First-principles data

| Compound | Space group | Case | Functional | Remark | VBM depth below vacuum [eV] |
|---|---|---|---|---|---|
| boron nitride | P-6m2, no. 187 | freestanding sheet, 3 layers | PBE | - | 5.8 |
| ordered Ga0.8Al0.2As | Imm2, no. 44 | (100) face, 8.1 Å film | HSE06@PBE | - | 5.4 |
| ordered In0.75Ga0.25Te | Pm, no. 6 | freestanding sheet, 1 layer | r2SCAN+D3(BJ) | doubtful | 5.7 |
| lithium scandium oxide | P4_12_12, no. 92 | (001) face, 4.9 Å film | r²SCAN | - | 5.1 |